First-principles data

Ta2CoCu in I4/mmm; HSE06; computed electronic band gap 0.00 eV